* bare NiSi(010), in the setting Pnma, whose b is the shortest axis, N atom (bonded to 2 C and Zr, and to Si of the surface; one of 2 alike) of intact adsorbed ZrCp(NMe2)3, coverage 0.44 per nm²: PBEsol ΔSCF on r2SCAN+rVV10 geometries (remark: its lab check passed, but had no case like this; the thin slab distorts; the surface is metastable, as it has a lower form; partly dissociated, with a bond stretched by over 18%) core-level N 1s binding energy (from the Fermi level, calibrated to one measured line) 399.08 eV
* (101̄0)-oriented β-Si₃N₄ with surface concentrations of 4.5 × 10¹⁴ NH₂/cm² and 4.5 × 10¹⁴ NH/cm², surface N atom (bonded to 2 H and Si, and to Al of the adsorbate; donating 2 H bonds to N; 0.1 Å above the adsorbate-free surface's top heavy atom) beside intact adsorbed AlMe3, 0.76 nm⁻² coverage: r2SCAN ΔSCF on r2SCAN+rVV10 geometries (remark: its lab check passed, but had no case like this) core-level N 1s binding energy (from the vacuum level of the adsorbate-free surface, calibrated to one measured line) 402.79 eV, core-level N 1s binding-energy shift (relative to the substrate's own line) 1.44 eV, initial-state part of the N 1s shift (relative to the substrate's own line) 0.78 eV, final-state (screening) part of the N 1s shift (relative to the substrate's own line) 0.66 eV
* 2×1-reconstructed Si(100) slab with both atoms of every dimer singly F-terminated, N atom (in C2H6N; bonded to 2 C, and to Si of the surface) of reacted HfCp(NMe2)3 (split into C9H17FHfN2 (with F from the slab, with no bond to the surface) and C2H6N (on Si)), 0.85 nm⁻² coverage: HSE06 ΔSCF on r2SCAN+rVV10 geometries (remark: its lab check passed, but had no case like this; other products may be lower) core-level N 1s binding energy (from the vacuum level of the adsorbate-free surface, calibrated to one measured line) 404.03 eV
* bare InP(110) surface, N atom (in C6H18N3Sn; bonded to 2 C and Sn, and to In of the surface; one of 2 alike) of reacted Sn(NMe2)4 (split into C6H18N3Sn (on In) and C2H6N (on P)), 0.68 nm⁻² coverage: r2SCAN ΔSCF on r2SCAN+rVV10 geometries (remark: its lab check passed, but had no case like this; other products may be lower) core-level N 1s binding energy (from the vacuum level of the adsorbate-free surface, calibrated to one measured line) 402.97 eV